First-principles data

With MS1, we obtain for MgBeZn2S4 (P3m1) a formation energy from the elements of -1.03 eV per atom.

With PET-OMAD-S (machine-learned potential), we obtain for AgGa₃P₂Se₂ (P4̄m2) a formation energy from the elements of -0.39 eV per atom.

With r²SCAN, we obtain for CdZn3TeSe3 (Pm) a formation energy from the elements of -0.73 eV per atom.

With HSE, we obtain for the Co-Pt-Cu compound CoPtCu₁₀ (C2/m) a formation energy from the elements of -0.07 eV per atom.

With TM, we obtain for yttrium scandium aluminum nitride (YSc₂AlN₄) (R3m) a formation energy from the elements of -1.68 eV per atom.

With MACE-MPA-0 (machine-learned potential), we obtain for Hg2Sn4Se5Te (P3m1) a formation energy from the elements of -0.31 eV per atom.

Calculations on In3Al2NSb4 (R3m) with rSCAN (remark: doubtful: it includes the strain energy of another functional's geometry) yield a formation energy from the elements of -0.10 eV per atom.

Calculations on niobium gold carbide (Nb₂AuC) (R3̄m) with r²SCAN yield a formation energy from the elements of -0.50 eV per atom.

Calculations on cobalt nickel vanadium silicide (CoNiVSi₃) (I2₁2₁2₁) with HSE yield a formation energy from the elements of -0.40 eV per atom.

Calculations on the Ru-Cu compound RuCu (P4mm) with r2SCAN+SOC yield a formation energy from the elements of 0.24 eV per atom.

Calculations on indium tantalum oxide (InTaO₄) (F4̄3m) with GGA-PBEsol yield a formation energy from the elements of -2.15 eV per atom.

With GGA-PBEsol, we obtain for Mg₂Zn₃S₂Te₃ (R3m) a formation energy from the elements of -0.70 eV per atom.

Calculations on Co4Cu5 (I4/mmm) with HSE yield a formation energy from the elements of 0.02 eV per atom.

Calculations on scandium lithium sulfide (ScLiS₂) (R3̄m) with r2SCAN+D3(BJ) (remark: doubtful: it includes the strain energy of another functional's geometry) yield a formation energy from the elements of -1.90 eV per atom.

Calculations on RaSrBiAsO₆ (R3) with GGA-PBEsol yield a formation energy from the elements of -1.97 eV per atom.

With rMS-RPBEl, we obtain for calcium yttrium antimonide (CaYSb) (P4/nmm) (remark: doubtful: it includes the strain energy of another functional's geometry) a formation energy from the elements of -0.82 eV per atom.

With HSE, we obtain for indium aluminum antimonide (InAl₄Sb₅) (Imm2) (remark: doubtful: it includes the strain energy of another functional's geometry) a formation energy from the elements of -0.27 eV per atom.

Calculations on the Nb-Co-Al compound NbCo₄Al (F4̄3m) with PET-OMat-S (machine-learned potential) yield a formation energy from the elements of -0.24 eV per atom.

Calculations on strontium tantalum oxide (SrTaO₂) (C2/m) with r²SCAN yield a formation energy from the elements of -1.98 eV per atom.

With r2SCAN+D3(BJ)-ATM+SOC, we obtain for the Mg-Sc-Cu-Ag compound MgScCu₂Ag₂ (Imm2) a formation energy from the elements of -0.13 eV per atom.

With r2SCAN+D3(BJ), we obtain for potassium aluminum telluride (KAlTe₂) (I4/mcm) a formation energy from the elements of -0.96 eV per atom.

With MACE-MPA-0 (machine-learned potential), we obtain for strontium tungsten sulfide (SrWS₄) (I4₁/a) a formation energy from the elements of -0.98 eV per atom.

Calculations on sodium hafnium zirconium nitride (Na₂Hf₃ZrN₆) (Cm) with GGA-PBEsol yield a formation energy from the elements of -1.52 eV per atom.

With mBEEF, we obtain for the Li-Sc-Ni-Sn compound LiScNiSn (F4̄3m) a formation energy from the elements of -0.69 eV per atom.